rhombohedral Sb2Te3 (R-3m), Mg atom occupying a Sb lattice site / DD-RSH-CAM / minimum Mg–Te interatomic distance in charge state -1: 2.93 Å / displacement of Mg from the lattice site in charge state -1: 0.09 Å
monoclinic As2Te3, Mg in an interstitial position / HSE06 / minimum Mg–Te interatomic distance in charge state +2: 2.89 Å